{"formula": "Al3GaP2AsSb", "sg": "Pmm2", "xc": "DFT (PBEsol)", "longitudinal speed of sound in a polycrystal [km/s]": 5.810, "transverse speed of sound in a polycrystal [km/s]": 3.274, "elastic Debye temperature [K]": 381.4}
{"formula": "Sr3PBr3", "sg": "Pm-3m", "xc": "PET-OMAD-S+D3(BJ) (machine-learned potential)", "longitudinal speed of sound in a polycrystal [km/s]": 4.131, "transverse speed of sound in a polycrystal [km/s]": 2.364, "elastic Debye temperature [K]": 247.5}